Calculated properties

| Compound | System | Method | Remark | 0 K thermochemical threshold energy [eV] |
|---|---|---|---|---|
| reaction MnH(CO)2(g) + e⁻ → MnH(CO)(g) + CO⁺(g) + 2e⁻ | - | r2SCAN-D4//ωB97X-D3(BJ) | not checked against measurements; a ground state's spin is unsure | 14.73 |
| the gas-phase dissociative electron attachment e⁻ + RuCl2(CO) → RuCl(CO)⁻ + Cl | - | B2GP-PLYP-D3(BJ)//ωB97X-D3(BJ) | not checked against measurements | 0.64 |
| electron-impact ion-pair formation from gas-phase (CF3)2C=CH2 giving CF3C(CF2)CH2⁺ and F⁻ | parent molecule: hexafluoroisobutene | r2SCAN-D4//ωB97X-D3(BJ) | not checked against measurements | 9.57 |
| the gas-phase ion-pair formation e⁻ + SeO → Se⁺ + O⁻ + e⁻ | - | ωB97M-V//ωB97X-D3(BJ) | not checked against measurements | 12.52 |
| gas-phase dissociative electron attachment e⁻ + NHEt → CH2=NH + CH3⁻ | parent molecule: ethylaminyl radical | ωB97M-V//ωB97X-D3(BJ) | not checked against measurements | 0.85 |
| gas-phase ion-pair formation e⁻ + i-C3F7I → CF3CFI⁻ + CF3⁺ + e⁻ | parent molecule: heptafluoro-2-iodopropane | ωB97M-V//ωB97X-D3(BJ) | not checked against measurements | 10.45 |
| the gas-phase dissociative ionization e⁻ + GaH(NH2)2 → GaH(NH2)⁺ + NH2 + 2 e⁻ | - | ωB97M-V//ωB97X-D3(BJ) | not checked against measurements | 10.62 |
| the gas-phase dissociative ionization e⁻ + CuCl → Cu⁺ + Cl + 2 e⁻ | - | B2GP-PLYP-D3(BJ)//ωB97X-D3(BJ) | not checked against measurements | 11.47 |
| reaction Sb(SiH3)3(g) + e⁻ → Sb(SiH3)2(g) + SiH3⁺(g) + 2e⁻ | - | CCSD(T)//ωB97X-D3(BJ) | not checked against measurements | 10.59 |
| the gas-phase dissociative electron attachment e⁻ + Ru(allyl)Cl(CO) → RuCl(CO)⁻ + allyl | - | PBE0-D3(BJ)//ωB97X-D3(BJ) | not checked against measurements | 0.74 |
| gas-phase dissociative electron attachment e⁻ + Hf(NEtMe) → Hf + NEtMe⁻ | - | r2SCAN-D4//ωB97X-D3(BJ) | not checked against measurements; an atom's spin-orbit lowering may be too small | 3.31 |
| the gas-phase dissociative electron attachment e⁻ + GeMe3(iPr) → GeMe3 + iPr⁻ | - | PBE0-D3(BJ)//ωB97X-D3(BJ) | not checked against measurements | 3.40 |
| dissociative attachment process e + TaBr5 → Br + TaBr4⁻ in the gas phase | - | PBE0-D3(BJ)//ωB97X-D3(BJ) | not checked against measurements | 0.82 |
| gas-phase dissociative electron attachment e⁻ + SiMe2(NEtMe) → SiMe2⁻ + NEtMe | - | PBE0-D3(BJ)//ωB97X-D3(BJ) | not checked against measurements | 2.39 |
| dissociative attachment process e + SnHCl2 → H + SnCl2⁻ in the gas phase | - | B2GP-PLYP-D3(BJ)//ωB97X-D3(BJ) | not checked against measurements | -0.67 |
| the gas-phase dissociative ionization e⁻ + Si(CF3)Cl2 → SiCl2⁺ + CF3 + 2 e⁻ | - | B2GP-PLYP-D3(BJ)//ωB97X-D3(BJ) | not checked against measurements | 11.19 |